DFT results

crystal; system; functional; remark; harmonic vibrational frequency [cm-1]
β-Si3N4; antisite N on the Si sublattice (NSi), charge -1, C1 symmetry, local vibrational mode: the highest of 2 found about its light atoms, mainly a stretch of N-N; HSE06 at r²SCAN's lattice; "the defect has a further local mode, which wasn't calculated; may lie within the host's longitudinal optical band"; 1249